DFT results

MgCd3S2Se2 (space group R3m)
functional: HSE06
calculated band gap: 1.0 eV

SrZnSi2O6 (space group R-3), on the lattice of SrZnC2O6
functional: SOGGA
hole mass (harmonic mean over directions): 1.831 m_e

WPt3 (space group P4/mmm), on the lattice of WNi3
functional: r2SCAN
density of states within about 0.2 eV of the Fermi level: 0.521 states/eV per atom
mean Fermi velocity: 6.758 10⁵ m/s

cubic SnTiO3, started as Pmmm
functional: AM05
formation energy: -2.3 eV/atom